DFT results

Within r2SCAN+rVV10, one Ne atom in amorphous phase of Zr2Al2O7 (at one cell's bottleneck, in a ring of 3 Al, 2 Zr and 5 O atoms, centred 1.2 Å from the nearest atom of the undisturbed glass, closest contact Ne to O 2.11 Å) (remark: a learned potential made the glass; bonds of the glass change; counted from a lower form of the glass) is found to have a length of the hop over the barrier of 4.0 Å, a largest net move of an atom of the glass in the hop over the barrier of 0.2 Å, a barrier of that single hop from its shallower side (at coarser settings) of 2.07 eV and a barrier of that single hop from its deeper side (at coarser settings) of 2.58 eV. One Kr atom in amorphous ZrSiO4 (at one cell's bottleneck, in a ring of 2 Zr, 4 Si and 6 O atoms, centred 1.66 Å from the nearest atom of the undisturbed glass, closest contact Kr to O 2.57 Å) was studied in r2SCAN+rVV10 (remark: a learned potential made the glass; bonds of the glass change), where its length of the hop over the barrier equals 6.1 Å, its largest net move of an atom of the glass in the hop over the barrier equals 0.7 Å, its barrier of that single hop from its shallower side (at coarser settings) equals 2.75 eV and its barrier of that single hop from its deeper side (at coarser settings) equals 3.03 eV. One N2 molecule in amorphous phase of La2Si2O7 (at one cell's bottleneck, in a ring of 4 La, 1 Si and 5 O atoms, centred 0.95 Å from the nearest atom of the undisturbed glass, closest contact N to O 2.40 Å) was studied in r2SCAN+rVV10 (remark: a learned potential made the glass; bonds of the glass change; a lower path may be missing), where its length of the hop over the barrier equals 5.9 Å, its largest net move of an atom of the glass in the hop over the barrier equals 0.3 Å, its barrier of that single hop from its shallower side (at coarser settings) equals 1.10 eV and its barrier of that single hop from its deeper side (at coarser settings) equals 1.57 eV. Within r2SCAN+rVV10, one He atom in amorphous phase of As2Se3 (single-cell bottleneck, center-to-nearest-atom distance 2.08 Å in the pristine glass, closest approach 2.61 Å between He and Se) (remark: a learned potential made the glass; a lower path may be missing) is found to have a length of the hop over the barrier of 4.4 Å, a largest net move of an atom of the glass in the hop over the barrier of 0.4 Å, a barrier of that single hop from its shallower side (at coarser settings) of 0.22 eV and a barrier of that single hop from its deeper side (at coarser settings) of 0.27 eV. Within r2SCAN+rVV10, one HF molecule in borosilicate glass (Si30B8O72 model, Si:B = 15:4) (at one cell's bottleneck, in a ring of 6 Si, 1 B and 7 O atoms, centred 2.13 Å from the nearest atom of the undisturbed glass, closest contact H to O 1.59 Å) (remark: the glass is a bond-switching model; one of the path's saddles is unconfirmed, so the barrier may be too low) is found to have a length of the hop over the barrier of 3.5 Å, a largest net move of an atom of the glass in the hop over the barrier of 0.2 Å, a barrier of that single hop from its shallower side (at coarser settings) of 0.24 eV and a barrier of that single hop from its deeper side (at coarser settings) of 0.31 eV. Within r2SCAN+rVV10, one Kr atom in amorphous hydrogenated silicon with 10 at.% hydrogen content (simulated as H12Si108) (at one cell's bottleneck, in a ring of 11 Si atoms, centred 1.74 Å from the nearest atom of the undisturbed glass, closest contact Kr to H 2.46 Å) (remark: a learned potential made the glass; bonds of the glass change) is found to have a length of the hop over the barrier of 7.7 Å, a largest net move of an atom of the glass in the hop over the barrier of 1.9 Å, a barrier of that single hop from its shallower side (at coarser settings) of 1.28 eV and a barrier of that single hop from its deeper side (at coarser settings) of 5.14 eV. Within r2SCAN+rVV10, one HF molecule in amorphous SiO_x (x = 1.75) in a supercell of composition Si40O70 (single-cell bottleneck, center-to-nearest-atom distance 2.72 Å in the pristine glass, closest approach 2.05 Å between H and O) (remark: the glass is a bond-switching model) is found to have a length of the hop over the barrier of 0.7 Å, a largest net move of an atom of the glass in the hop over the barrier of 0.2 Å, a barrier of that single hop from its shallower side (at coarser settings) of 0.02 eV and a barrier of that single hop from its deeper side (at coarser settings) of 0.15 eV.